{"formula": "TaNb12In3", "sg": "Pmmm", "xc": "r2SCAN", "magnetization M [μB per atom]": 0.00}
{"formula": "Mn₂GeO₄ (manganese(II) orthogermanate)", "sg": "Fd3̄m", "xc": "r²SCAN+U", "magnetization M [μB per atom]": 0.00}
{"formula": "Sb₂TeSe₂", "sg": "R3̄m", "xc": "r²SCAN+rVV10", "magnetization M [μB per atom]": 0.00}
{"formula": "double perovskite strontium yttrium tantalate", "xc": "HSE06", "magnetization M [μB per atom]": 0.00}
{"formula": "ordered SnTe₀.₇₅S₀.₂₅", "sg": "Pmn2₁", "xc": "r²SCAN+rVV10", "magnetization M [μB per atom]": 0.00}
{"formula": "CoGeS", "sg": "Pbca", "xc": "r2SCAN", "magnetization M [μB per atom]": 0.00}
{"formula": "barium zirconium oxide BaZr₂O₅", "sg": "C2/m", "xc": "r2SCAN", "magnetization M [μB per atom]": 0.00}
{"formula": "In2Se5", "sg": "C2/m", "xc": "HSE06+D3", "magnetization M [μB per atom]": 0.00}
{"formula": "SrZrO₃ (strontium zirconium trioxide)", "sg": "Cmcm", "xc": "r²SCAN+rVV10", "magnetization M [μB per atom]": 0.00}
{"formula": "Cs2AgZn2", "sg": "R-3m", "xc": "r²SCAN+rVV10", "remark": "the magnetic order is undecided", "magnetization M [μB per atom]": 0.07}
{"formula": "tetragonal LaC2", "sg": "I4/mmm", "xc": "r2SCAN", "magnetization M [μB per atom]": 0.00}
{"formula": "thulium nickel silicide TmNi₆Si₄", "sg": "P6̄m2", "xc": "r2SCAN", "remark": "4f moments left out", "magnetization M [μB per atom]": 0.00}
{"formula": "Sr3Pt2", "sg": "R-3", "xc": "r²SCAN+rVV10", "magnetization M [μB per atom]": 0.00}
{"formula": "Ag₄Ga intermetallic", "sg": "I4/m", "xc": "OFR2", "magnetization M [μB per atom]": 0.00}
{"formula": "ordered Sc₂Mg₀.₅Zn₂.₅", "sg": "P4/mmm", "xc": "r2SCAN", "magnetization M [μB per atom]": 0.00}
{"formula": "silver zinc aluminum telluride AgZn₂AlTe₄", "sg": "I4̄2m", "xc": "r2SCAN", "magnetization M [μB per atom]": 0.00}